Computed values

Calculations on a-HfO2/a-SiO2 interface with a nearby oxygen vacancy (2.0 Å into the amorphous HfO2 from interface 1) with HISS (remark: one site in one model; a metastable level in HSE06; the defect moves or rebonds away from this site; a nearby site is lower; a lower state of another sort isn't counted; a lower structure may be missing; the same calculation in HSE06 missed its lab check) yield a +2/+1 CTL referenced to the VBM of amorphous HfO2 of 4.97 eV.